Simulation summary

ωB97X-D3(BJ) gives the gas-phase abstraction Co(Me-amd)2 + H → Co(CH3NC(CH2)NCH3)(Me-amd) + H2 (Me-amd: N,N'-dimethylacetamidinate) (remark: a ground state's spin is unsure) a Hirshfeld atomic charge of cobalt in product 1 of 0.37 e.
ωB97X-D3(BJ) predicts that the gas-phase abstraction Co(acac)2 + CH₃ → Co(CH₃C(O)CHC(CH₂)O)(acac) + CH₄ (acac: acetylacetonate) has a Hirshfeld atomic charge of cobalt in product 1 of 0.42 e, a length of the new carbon–hydrogen bond in the second reaction product of 1.10 Å, a BO_Mayer(C–H) of the new bond in product 2 of 1.00 and a Hirshfeld charge on C in the second product of -0.17 e.